Computed values

| crystal | space group | theory | result |
|---|---|---|---|
| P2Se2O9 | No. 9 | DFT-r2SCAN | electrons per atom (filled shells, P 3p) 1.0; band centre from the valence band top (filled shells, P 3p) -5.39 eV; electrons per atom (filled shells, Se 4p) 2.0; band centre from the valence band top (filled shells, Se 4p) -6.38 eV; electrons per atom (filled shells, O 2p) 4.8; band centre from the valence band top (filled shells, O 2p) -3.23 eV |
| Y6InAl2 | No. 71 | DFT-r2SCAN | colour CIELAB (L*) 76; colour CIELAB (a*) 3; colour CIELAB (b*) 5; colour CIELAB (C*) 6 |